Calculated properties

ordered RbGaSe$_{0.5}$Te$_{1.5}$ (C2, monoclinic); DFT (r2SCAN); formation energy from the elements -0.89 eV/atom
CuGaO$_{2}$ (I$\bar{4}$2d, tetragonal); mBEEF; formation energy from the elements -1.36 eV/atom
Sc$_{4}$PdPt$_{3}$Zn$_{2}$ (Cm, monoclinic); DFT (PBEsol); formation energy from the elements -0.94 eV/atom
Rh2Sb (P63/mmc); DFT (PBEsol); formation energy from the elements -0.01 eV/atom